Calculated properties

r2SCAN run on one F atom replacing one O atom in a-InGaZnO₄ cooled at a rate of 270 K ps⁻¹, at an O site originally bonded to Ga at 1.82 Å, In at 2.13 Å, In at 2.18 Å (remark: a learned potential made the glass; not checked against measurements; one site in one model) finished: reaction energy ΔE for V_O (charge 0) + ½F₂ → filled site (charge +1) with E_F at the conduction band minimum (negative if favourable) = -4.79 eV, reaction energy ΔE for V_O (charge +2) + ½F₂ → filled site (charge +1) with E_F at the conduction band minimum (negative if favourable) = -4.61 eV